Computed values

acetic acid adsorbed on bare β-Ga2O3(010), coverage 0.73 per nm², reacted: split into C2H3O2 (on Ga) and H (on O), 1 O-H bond opened
functional: HSE06-D3//r²SCAN+rVV10
remark: the surface is metastable, as it has a lower form; other products may be lower
E_ads for reactive adsorption from the gas phase (negative if exothermic): -3.33 eV

CF3 adsorbed on bare Si(100), with buckled dimers (p(2×2)), coverage 0.85 per nm², reacted: split into CF2 (on Si) and F (on Si), 1 C-F bond opened
functional: HSE06-D3//r²SCAN+rVV10
remark: the same calculation in r2SCAN+rVV10 missed its lab check; other products may be lower
E_ads for reactive adsorption from the gas phase (negative if exothermic): -3.87 eV

HCl adsorbed on bare α-Al2O3(0001), coverage 0.73 per nm², reacted: split into Cl (on Al) and H (on O), 1 Cl-H bond opened
functional: HSE06-D3//r²SCAN+rVV10
remark: not checked against measurements
E_ads for reactive adsorption from the gas phase (negative if exothermic): -2.26 eV

Si(nPr)Cl3 adsorbed on hydroxylated monoclinic HfO2(-111), with 2.3 terminal OH and 2.3 bridging OH per nm², coverage 0.76 per nm², reacted: split into SiC3H7Cl2 (on Hf and O) and Cl (on Hf), 1 Si-Cl bond opened
functional: r²SCAN+rVV10
remark: not checked against measurements; other products may be lower
E_ads for reactive adsorption from the gas phase (negative if exothermic): -2.57 eV